Formula	Symmetry	Case	Theory	Remark	Result
γ-molybdenum monocarbide	P-6m2	[1-100] axis strained uniaxially by +1%	DFT (LDA)	-	volume 10 Å3/atom
BaLa2Fe	R-3m	-	PET-OMat-S (machine-learned potential)	-	bulk modulus 18 GPa
Hf4MoSe8Te2	P3m1	-	vdW-DF-cx	doubtful: it includes the strain energy of another functional's geometry	E_form -1.0 eV/atom
TlMgSbBr6	P-31c	-	r2SCAN0	doubtful: it includes the strain energy of another functional's geometry	total-energy difference E − E(ordered P312) 0.310 meV per atom
RuCuP	F-43m	-	DFT-r2SCAN	-	theoretical bandgap energy 0.0 eV
Na2LiVH6	Fm-3m	-	DFT-PBEsol	-	bulk modulus 36 GPa
W2MoSe6	P-6m2	at 1 GPa	GFN1-xTB (tight binding)	-	theoretical bandgap energy 1.1 eV
BaSrCa2P2O	I4mm	-	PBEsol+D3	-	harmonic average of the effective mass of holes over crystal directions 0.267 mₑ
MgNi4Sb2	R-3m	-	DFT-PBEsol	-	volume 16 Å3/atom
ordered Sn1.5Ge3.5Pb	Cm	-	DFT-r2SCAN	-	density ρ 6.161 g/cm3; mean nearest-neighbor separation 2.570 Å; lattice parameter a 16.12 Å; unit-cell parameter b 4.311 Å; c-axis length 10.33 Å; ∠(a, c) of the conventional cell 106.1 °
Mn2Pt3Ni2	R3m	-	MACE-MPA-0 (machine-learned potential)	-	volume 14 Å3/atom
In4NP3	Pmm2	-	TPSS	-	theoretical bandgap energy 0.0 eV
Pd6Se	R-3m	-	PBEsol+DMFT	-	maximum long-time d-shell magnetic moment in the paramagnetic phase 0.068 μ_B; max. d-shell μ_inst 0.732 μ_B; quasiparticle mass renormalisation 1.141
Ta4MoSSe9	R3m	(0001) plane strained biaxially by -1.2%	r2SCAN+rVV10	-	lattice strain Δd/d_0 of the (0001) planes 0.459 %
RbTlIn2Cl4	P2/m	-	DFT-r2SCAN	-	volume 34 Å3/atom
Ac2HfN2S2	I4/mmm	-1.5% uniaxial strain along [001]	DFT-HSE06	-	theoretical bandgap energy 2.0 eV
Pb3Zn2S5	R3m	-	rev-vdW-DF2	-	E_form -0.7 eV/atom
molybdenum	-	(111) plane strained biaxially by -2.25%	DFT-r2SCAN	-	density of states within about 0.2 eV of the Fermi energy 0.564 states/eV per atom; mean Fermi velocity ⟨v_F⟩ 8.550 10⁵ m/s; elastic strain energy 21.94 meV per atom; half-trace of the in-plane stress tensor (compression negative) -9.437 GPa
CsAlS2	Immm	at 8 GPa	DFT-PBEsol	-	theoretical direct gap E_g,dir 3.176 eV
Sr2UNiO6	Fm-3m	-	SevenNet-l3i5 (machine-learned potential)	-	volume 14 Å3/atom
Pt2Co5Ni3	P3m1	at p = 10 GPa	DFT-PBEsol	-	lattice parameter a 2.546 Å; c-axis length 19.95 Å; density ρ 12.77 g/cm3; mean nearest-neighbor separation 2.419 Å; shortest Pt nearest-neighbour distance 2.546 Å; maximum distance from Pt to its first-shell neighbors 2.623 Å
C6H18N8O6S2	P-1	(001)-plane biaxial strain: -3.6%, cell clamped out of plane	HSEsol	-	theoretical direct gap E_g,dir 4.059 eV
InBiTe	Pnma	-	DFT-HSE06	-	theoretical bandgap energy 0.7 eV
PdPb	Pnma	on the lattice of PdSn	DFT (LDA)	-	density of states within about 0.4 eV of the Fermi energy 0.306 states/eV per atom
Zn3InAlSe6	R3	(0001) plane strained biaxially by +3%	MACE-MPA-0 (machine-learned potential)	-	volume 27 Å3/atom
C18H4Cl4As4S4	P-1	[001] axis strained uniaxially by -1.5%	r2SCAN+D3(BJ)	-	electron effective mass m* 3.06 mₑ
Au5ScS4	P-1	-	GW (G0W0 from HSE06)	-	theoretical direct gap E_g,dir 1.381 eV
Ca3HfSnO7	I4mm	-	MACE-MPA-0 (machine-learned potential)	-	volume 14 Å3/atom
SnAsS3	C2/m	-	TPSS	-	harmonic average of the effective mass of holes over crystal directions 0.676 mₑ; median photon energy of the optical transitions 3.907 eV
Pb3ZnSTe3	R3m	-	DFT-PBEsol	-	harmonic average of the effective mass of holes over crystal directions 0.411 mₑ; elastic modulus C11 39.11 GPa; elastic modulus C12 20.59 GPa; elastic modulus C13 21.41 GPa; elastic modulus C33 65.31 GPa
Ni3In2Te2	C2/m	(100) plane strained biaxially by +1.5%	DFT-r2SCAN	-	volume 20 Å3/atom
C2H6Cu	P21/c	-	DFT-r2SCAN	-	density of states within about 0.4 eV of the Fermi energy 0.086 states/eV per atom